Simulation summary

amorphous HfO2 on amorphous SiO2, Hf atom (bonded to 6 O at 1.92 to 2.63 Å; 1.7 Å into the amorphous HfO2 from the interface) in a stack
functional: HSE06
remark: one small model of the interface
q_IAO(Hf) in the ground state: 1.60 e

amorphous HfO2 on amorphous Al2O3, Hf atom (bonded to 7 O at 2.05 to 2.37 Å; 2.9 Å from the defect's centre; 3.1 Å into the amorphous HfO2 from the interface) at an O vacancy (charge +1; spin moment 1 μB; 1.7 Å into the amorphous HfO2 from the interface) in a stack
functional: HSE06
remark: one small model of the interface; includes a wider rearrangement of the stack; the carrier is trapped on other atoms nearby
q_IAO(Hf) in the ground state: 1.60 e